Simulation summary

Compound & Case & Method & Remark & Result \\
\hline
CH$_2$N$_5$⁻ dissolved in water & singlet; ligand, in any protonation state: 5-aminotetrazolate & ωB97M-V/SMD//B3LYP-D4 with 12 explicit outer waters & - & mean total intrinsic atomic orbital charge on the outer waters -0.39 e \\
substrate-free HfO$_2$ film 6 cation layers thick, cut parallel to the (110) plane of the tetragonal P42/nmc crystal & indexed using lattice parameters 3.6, 3.6 and 5.2 Å, 1×2 simulation cell, nothing adsorbed, symmetry-restricted geometry & r²SCAN+rVV10 & not checked against measurements; keeps its phase only while its symmetry is held & surface stress along the cell's 5.04 Å edge (positive if tensile) -0.13 N/m; surface stress perpendicular to the cell's 5.04 Å edge (positive if tensile) 0.89 N/m; magnitude of the shear surface stress along the cell's 5.04 Å edge 0.00 N/m \\